LAK on r2SCAN geometries gives an O atom (bonded to 1 In and 2 Zn; 2.14 Å from the defect) at interstitial H (charge +1; as a hydroxyl; nearest metals Zn at 2.5 Å, Ga at 2.5 Å, In at 2.6 Å, Zn at 2.6 Å and In at 2.9 Å) in glassy InGaZnO₄ (remark: such values missed their lab check; a learned potential made the glass; includes a lasting rearrangement of the glass) a C_Q (e²qQ/h) of ¹⁷O of 4.39 MHz.